| Formula | Space group | System | Functional | Remark | Result |
|---|---|---|---|---|---|
| tetragonal PbS5Sr4 | #87 | - | PET-OMat-S (machine-learned potential) | - | B_0 49 GPa |
| rhombohedral AlInO3 | #146 | neutral In vacancy (3-fold site), 40-atom cell | PBEsol+SOC | - | total magnetization of the cell 2.999 Bohr magnetons; maximum local spin moment 0.521 Bohr magnetons; highest atom-resolved orbital moment m_L in absolute value 0.005 Bohr magnetons |
| orthorhombic As2Ba2CuLi | #38 | - | PBEsol | - | heat of formation -0.7 eV atom⁻¹ |
| Cu4Mg2SiGeSe7S | Pm | - | PBEsol | - | average volume per atom 22 Å³/atom |
| tetragonal Al3Ru2 | #139 | - | rev-vdW-DF2 | - | near-Fermi-level density of states (DOS, window half-width ≈ 0.4 eV) 0.334 states/eV per atom |
| tetragonal CoSb2Y | #129 | (101) face, 7.8 Å film | HSE06 | - | magnetic moment per atom 0.4 Bohr magnetons per atom |
| tetragonal CdHgNa4Se8Sn2 | #111 | - | r2SCAN | - | average volume per atom 26 Å³/atom |
| monoclinic MoNb3W3 | #8 | Cr on the W site (site 1 of 3), 1 in 12 | PBEsol | - | near-Fermi-level density of states (DOS, window half-width ≈ 0.4 eV) 0.613 states/eV per atom |
| orthorhombic Gd3InO6 | #36 | - | r2SCAN | - | maximum local spin moment 6.927 Bohr magnetons |
| rhombohedral FrLuSe2 | #166 | (11-20) face, 10.3 Å film | PBEsol | - | electron affinity 2.3 eV |
| Pt2CuAl6 | Immm | - | PBEsol | - | near-Fermi-level density of states (DOS, window half-width ≈ 0.4 eV) 0.394 states/eV per atom |
| TiSi2NbC4 | P3m1 | neutral C vacancy (next to 3 Si and 1 Ti), 32-atom cell | r2SCAN | - | near-Fermi-level density of states (DOS, window half-width ≈ 0.4 eV) 0.321 states/eV per atom |
| I2Mg2Se | - | neutral Se vacancy in a sheet, 35-atom cell | PBEsol+D3 | - | electron affinity 3.3 eV |
| VSn2Se6 | P-31m | sheet, 2 layers | MS0 | - | work function φ 5.7 eV |
| monoclinic AuLaO3 | #11 | - | PBEsol | - | frequency of the lowest Γ-point optical mode (negative values denote imaginary frequencies) 99.29 cm⁻¹ |
| rhombohedral In2Mg3Ni2 | #166 | neutral In vacancy, 28-atom cell | r2SCAN | - | near-Fermi-level density of states (DOS, window half-width ≈ 0.4 eV) 0.394 states/eV per atom |
| monoclinic C2Mo3N2Ti5 | #5 | neutral Ti vacancy (site 1 of 4), 36-atom cell, from the pure elements | BEEF-vdW | doubtful: it includes the strain energy of another functional's geometry | formation enthalpy 3.0 eV |
| NaCuMnSe2 | Cm | As substituting for Se (next to 1 Cu and 3 Mn), 1 in 12 | r2SCAN | doubtful: the moment doesn't fit the electron count, so bands are partly filled on this k-mesh | total magnetization of the cell 0.558 Bohr magnetons; maximum local spin moment 4.270 Bohr magnetons |
| PtNi3 | R-3m | (10-10) surface, 5.3 Å film | r2SCAN | - | surface energy per unit area 2.1 J m-2 |
| tetragonal BaSr | #141 | - | PBEsol | - | near-Fermi-level density of states (DOS, window half-width ≈ 0.2 eV) 1.120 states/eV per atom |
| triclinic K3Rb5Se8Th2 | #1 | - | r2SCAN | - | ΔE_mix vs. C2/m K4ThSe4 and C2/m Rb4ThSe4 2.338 meV per atom |
| orthorhombic GaIn3SSe3 | #26 | nanosheet, 1 layer | r2SCAN+D3(BJ) | - | computed direct band gap 2.168 eV |
| MgPb2S2Se | P3m1 | - | HSE12s | - | computed largest E_g near the Fermi energy 0.873 eV; computed gap between the highest occupied and lowest unoccupied levels 0.873 eV |
| trigonal OSn2Ti6 | #164 | - | PBEsol | - | heat of formation -1.0 eV atom⁻¹ |
| tetragonal MgPt2SnSr | #119 | neutral Mg on the Pt site, 25-atom cell | HSE06 | - | near-Fermi-level density of states (DOS, window half-width ≈ 0.4 eV) 0.389 states/eV per atom |
| hexagonal CoNb2Ni3 | #194 | Ru on the Co site, 1 in 6 | optPBE-vdW | doubtful | total magnetization of the cell 3.652 Bohr magnetons |
| tetragonal N7Nb4Ta3 | #139 | B on the N site (site 4 of 4), 7.14% B | r2SCAN-L | - | near-Fermi-level density of states (DOS, window half-width ≈ 0.4 eV) 0.408 states/eV per atom |
| tetragonal GaNiZn | #131 | neutral Zn on the Ni site, 24-atom cell | HSE06 | - | near-Fermi-level density of states (DOS, window half-width ≈ 0.4 eV) 0.267 states/eV per atom |
| orthorhombic SeTe3W2 | #26 | nanosheet, 2 layers | TASK | - | computed bandgap energy 1.0 eV |
| tetragonal Hf4N5Ti | #87 | (110) face, 14.9 Å film | HSE06 | - | computed bandgap energy 0.0 eV |
| hexagonal GaLaRh | #194 | neutral La vacancy, 24-atom cell | r2SCAN+D3(BJ)+SOC | doubtful: the average over energy may be far from the value at the Fermi level itself, and can even change the other way | near-Fermi-level density of states (DOS, window half-width ≈ 0.4 eV) 0.656 states/eV per atom |
| BaCuO4 | P-1 | - | r2SCAN | - | average volume per atom 14 Å³/atom |